| formula | case | functional | remark | result |
|---|---|---|---|---|
| Sm on Cd2SeTe(001) | - | DFT (r2SCAN) | - | interfacial energy -3.02 J/m2 |
| TiN(001) on Si(001) | - | DFT (r2SCAN) | an idealized interface; this method failed its lab check | n-type Schottky barrier Φ<sub>Bn</sub> 0.54 eV; p-type Schottky barrier height 0.24 eV |
| Ti(0001) on Li2SiO3(100) (lithium metasilicate structure) | - | r²SCAN+rVV10 with HSE06 band edges | - | barrier height Φ<sub>Bn</sub> 1.72 eV |
| Pd2Ga on α-Ga2O3(0001) | - | r²SCAN with HSE06 band edges | this method failed its lab check | barrier height Φ<sub>Bn</sub> 1.67 eV; barrier height Φ<sub>Bp</sub> 2.95 eV |
| cubic NiAl(110)/orthorhombic CuSbS<sub>2</sub>(001) | - | r²SCAN+rVV10 with HSE06 band edges | this method failed a lab check: a barrier's change between two metals on one substrate | barrier height Φ<sub>Bn</sub> 0.55 eV; barrier height Φ<sub>Bp</sub> 1.08 eV |
| Ni(111) on top of CaSnO<sub>3</sub>(001) (orthorhombic perovskite structure) | - | r²SCAN+rVV10 | this method failed a lab check: a work of adhesion's change between two substrates | work of separation 2.16 J/m2; adhesion energy W<sub>ad</sub> (capped at twice the metal's surface energy) 2.16 J/m2; Young contact angle θ<sub>Y</sub> 97 ° |
| Fm-3m HfC(100) on P63/mmc BaNiO3(11-20) | - | r²SCAN+rVV10 | - | shortest distance across the interface 1.40 Å; dipole-induced potential shift at the interface -0.17 eV |
| F as an interstitial at the interface of SiO2 on Si(111), abrupt model | 0.49×10¹⁴ per cm² | DFT (r2SCAN) | another sort of site lies lower; an idealized interface; this method failed its lab check | segregation energy from bulk Si -1.30 eV |
| t-HfO<sub>2</sub>(001) with a face-centered cubic Au(111) overlayer | - | r²SCAN+rVV10 | - | shortest distance across the interface 2.36 Å; dipole-induced potential shift at the interface 0.16 eV |
| amorphous Si0.5Y0.5O1.5N0.17 on 4H-SiC | - | r²SCAN with hybrid band edges | a learned potential made the glass | hole tunneling barrier 1.762 eV |
| Pm-3m YMg(111) on R-3m Ti5Al2C3(0001) | - | r²SCAN+rVV10 | - | work of separation 2.90 J/m2; shortest distance across the interface 2.88 Å; CPD -1.64 eV |
| junction between CdSTe (Te fraction 0.1875) and Zn<sub>0.8125</sub>Mg<sub>0.1875</sub>Se<sub>0.1875</sub>Te<sub>0.8125</sub>, pseudomorphic on GaSb(001) | - | HSE06 + SOC | - | barrier height for electrons going from CdS<sub>0.8125</sub>Te<sub>0.1875</sub> to Zn<sub>0.8125</sub>Mg<sub>0.1875</sub>Se<sub>0.1875</sub>Te<sub>0.8125</sub> 0.948 eV; barrier height for holes going from CdS<sub>0.8125</sub>Te<sub>0.1875</sub> to Zn<sub>0.8125</sub>Mg<sub>0.1875</sub>Se<sub>0.1875</sub>Te<sub>0.8125</sub> -0.499 eV; theoretical band gap of CdS<sub>0.8125</sub>Te<sub>0.1875</sub> 1.483 eV; theoretical band gap of Zn<sub>0.8125</sub>Mg<sub>0.1875</sub>Se<sub>0.1875</sub>Te<sub>0.8125</sub> 1.932 eV |
| film of cubic CuBr(110) on tetragonal AlGaAs<sub>2</sub>(100) [zincblende (110)] | - | r²SCAN+rVV10 with HSE06 band edges | not checked against measurements | barrier height for holes going from CuBr to AlGaAs<sub>2</sub> -0.69 eV; barrier height for electrons going from AlGaAs<sub>2</sub> to CuBr -0.25 eV |
| P63mc CdSe(11-20) on P42/nmc ZrO2(001) | - | r²SCAN+rVV10 | - | work of separation 0.48 J/m2; shortest distance across the interface 2.31 Å; dipole-induced potential shift at the interface -0.39 eV |
| the interface of NiSi0.5Ge0.5(10-1) on Si0.5Ge0.5(111) | - | DFT (r2SCAN) | an idealized interface; this method failed its lab check | n-type Schottky barrier Φ<sub>Bn</sub> 0.35 eV; p-type Schottky barrier height 0.25 eV |
| junction between CdSSe (Se fraction 0.4375) and InGaSb (In fraction 0.25), pseudomorphic on GaSb(110) | - | HSE06 + SOC | this method failed a lab check: barrier for electrons | barrier height for electrons going from CdS<sub>0.5625</sub>Se<sub>0.4375</sub> to In<sub>0.25</sub>Ga<sub>0.75</sub>Sb 0.625 eV |
| F-43m ZnSe(110) on Pm-3m Ca3PN(110) | - | r²SCAN+rVV10 with HSE06 band edges | - | barrier height for holes going from ZnSe to Ca<sub>3</sub>PN -1.91 eV; barrier height for electrons going from Ca<sub>3</sub>PN to ZnSe -1.18 eV |
| R-3m Y2C(0001) on R-3m Bi2Te3(0001) | - | r²SCAN+rVV10 | this method failed a lab check: work of separation | work of separation 1.93 J/m2 |
| Ru(0001) on top of BaF<sub>2</sub>(111) (fluorite structure) | - | r²SCAN+rVV10 | this method failed a lab check: a work of adhesion's change between two substrates | work of separation 0.57 J/m2; adhesion energy W<sub>ad</sub> (capped at twice the metal's surface energy) 0.57 J/m2; Young contact angle θ<sub>Y</sub> 146 ° |
| Au(111) on top of PbF<sub>2</sub>(111) (fluorite structure) | - | r²SCAN+rVV10 with HSE06 band edges | - | barrier height Φ<sub>Bn</sub> 3.06 eV |
| crystalline Mo<sub>3</sub>TaN<sub>4</sub> on a HfSiO<sub>4</sub> substrate, with 4.5 O/nm² at the interface | - | r²SCAN with HSE06 band edges | a learned potential made the glass; doubtful | barrier height Φ<sub>Bp</sub> 3.704 eV |
| K/AlSb(110) metal-semiconductor junction | - | DFT (r2SCAN) | - | interfacial energy -0.57 J/m2 |
| rhombohedral GeSb<sub>2</sub>Te<sub>4</sub>(0001) with a rhombohedral NiTiO<sub>3</sub>(0001) overlayer | - | r²SCAN+rVV10 | - | work of separation 0.51 J/m2; shortest distance across the interface 2.88 Å; dipole-induced potential shift at the interface 0.39 eV |
| Fd-3m La2Hf2O7(110) on Fm-3m Ir(110) | - | r²SCAN+rVV10 | this method missed its lab check | static dielectric constant κ of the film's parent bulk crystal perpendicular to the interface 24.9; bulk high-frequency dielectric constant of the film material along the film normal 4.33 |